Simulation summary

compound, theory, remark, E_segr vs the same defect in bulk TiN (<0 = bound) [eV]
diffusion of the pair of substitutional Al and a vacancy on Ti sites along the Σ5 (210)[001] symmetric tilt grain boundary in rock-salt TiN, RPBE, not checked against measurements, -0.58